Computed values

r2SCAN+rVV10 with HSE06 band edges gives a native Se interstitial in yttrium sesquiselenide [Fddd, orthorhombic] (in the growth limit that most favours this defect) (remark: further charges may be stable) a defect formation energy at the valence band maximum (q = 0) of 1.10 eV. DFT-r2SCAN gives a R-phase Mg23Al30(01-12) slab (terminated by Mg (out of MgAl), with Mg, MgAl and Al beneath) an electron work function of 3.72 eV. DFT-r2SCAN gives a Bi2TiO5(1 1 0) slab [Cmc21, orthorhombic] (Bi-terminated, with O beneath, from the bulk band edges) an E_vac − E_CBM of 2.31 eV. r2SCAN+rVV10 with HSE06 band edges predicts that I vacancy in C10H14Cu2I2N4Se2 [P21/c] has a spectral width of the emission at T = 300 K (h⁺ capture, initial q = 0) of 0.51 eV. r2SCAN+rVV10 with HSE06 band edges gives O replacing S in Ba3Sb2S7 [C2/c, monoclinic] (at (0.25, 0.1, 0.63), Wyckoff 8f, defect E_form minimized over allowed chemical potentials) (remark: further charges may be stable) an energy of defect formation with the Fermi level at the gap centre of 0.97 eV. DFT-r2SCAN gives a FeSi-type ZrSb(1 1 1) slab (Sb-terminated, with 3 Zr beneath) an electron work function of 4.16 eV. DFT-r2SCAN predicts that the La–Si antisite pair in G-lanthanum disilicate [P21/c, monoclinic] (charge: 0) (remark: ends as another defect, in which an exchanged atom lies far from the site that it was given) has an energy cost of swapping two nearby atoms of 4.52 eV. DFT-r2SCAN gives MoSi2-type Ti2Zn a V/N of 16.1 Å³ per atom. DFT-HSE06 gives an α-gallium germanium telluride(0001) slab (Te-terminated, with Ga beneath, from the bulk band edges) an E_vac − E_CBM of 3.80 eV. DFT-HSE06 predicts that the B-Sc pair (B_Ga–Sc_Ga) in α-gallium(III) nitride (remark: shallow levels aren't counted) has a highest thermodynamically stable charge state of 1 e and a lowest stable charge state of 0 e. DFT-r2SCAN gives an Ag2HgGeS4(0 1 0) slab [Pc, monoclinic] (terminated by 2 S, with AgHg beneath, from the bulk band edges) a valence band maximum below the vacuum level of 5.95 eV. r2SCAN with HSE06 band edges gives Al on Mg's site in Ag2MgGeO4 [I-4] (remark: further charges may be stable) an E_CBM - E(+/0) of 0.05 eV.